Calculated properties

When AlNdBa2O5 [P21] is calculated with r2SCAN, the refractive index for light polarized at θ = 37° from z and φ = 0° from x is 1.899, the refractive index nb (E ∥ b) is 1.923 and the refractive index for light polarized at θ = 53° from z and φ = 180° from x is 1.952.

When Al2BeSiN4 [I-42m] is calculated with r2SCAN, the ordinary index of refraction no (E ⊥ c) is 2.065 and the refractive index for light polarized along the c axis is 2.065.

When AgAlSe2 [P-4m2] is calculated with r²SCAN and r²SCAN+rVV10, the ordinary index of refraction no (E ⊥ c) is 2.439 and the refractive index for light polarized along the c axis is 2.549. As measured, AgAlSe2 (chalcopyrite, I-42d) has a refractive index of 2.47.

We ran r²SCAN and r²SCAN+rVV10 on BiSr4NTe [I4mm] and found that its ordinary index of refraction no (E ⊥ c) is 2.722 and its refractive index for light polarized along the c axis is 2.613.

We ran r2SCAN on SrYSi4N7 [P63mc] and found that its ordinary index of refraction no (E ⊥ c) is 2.170 and its refractive index for light polarized along the c axis is 2.172.

We ran r2SCAN on CaGa2O(BO3)2 [R32] and found that its ordinary index of refraction no (E ⊥ c) is 1.621 and its refractive index for light polarized along the c axis is 1.578.

When Ga3AsSe3 [Cm] is calculated with r²SCAN and r²SCAN+rVV10, the refractive index for light polarized at θ = 48° from z and φ = 0° from x is 2.790, the refractive index for light polarized at θ = 42° from z and φ = 180° from x is 2.815 and the refractive index nb (E ∥ b) is 2.851.

When Au2AgPS4 [I222] is calculated with r2SCAN, the na is 2.751, the refractive index nb (E ∥ b) is 2.729 and the refractive index for light polarized along the c axis is 2.348.

When ordered Mg0.5Zn0.5Te [Pmc21] is calculated with r2SCAN, the na is 2.494, the refractive index nb (E ∥ b) is 2.460 and the refractive index for light polarized along the c axis is 2.498.

When PdB2O4 [I-42d] is calculated with r2SCAN, the ordinary index of refraction no (E ⊥ c) is 2.060 and the refractive index for light polarized along the c axis is 1.999.

When SmPO4 [P6422] is calculated with r2SCAN, the ordinary index of refraction no (E ⊥ c) is 1.634 and the refractive index for light polarized along the c axis is 1.731.

We ran r2SCAN on MoO2Br2 [Cc] and found that its refractive index nb (E ∥ b) is 2.172, its refractive index for light polarized at θ = 13° from z and φ = 180° from x is 2.306 and its refractive index for light polarized at θ = 77° from z and φ = 0° from x is 2.436.

When Mg2CaSr3Ba2Si4O16 [P3m1] is calculated with r2SCAN, the ordinary index of refraction no (E ⊥ c) is 1.762 and the refractive index for light polarized along the c axis is 1.803.

When Al2MgTe2Se2 [C2] is calculated with r²SCAN and r²SCAN+rVV10, the refractive index for light polarized at θ = 38° from z and φ = 0° from x is 2.376, the refractive index for light polarized at θ = 52° from z and φ = 180° from x is 2.389 and the refractive index nb (E ∥ b) is 2.394.

We ran r2SCAN on V6Ca10O25 [P-6] and found that its ordinary index of refraction no (E ⊥ c) is 1.839 and its refractive index for light polarized along the c axis is 1.823.

We ran r²SCAN and r²SCAN+rVV10 on Re2O13S2 [Pba2] and found that its na is 1.810, its refractive index nb (E ∥ b) is 1.874 and its refractive index for light polarized along the c axis is 1.685.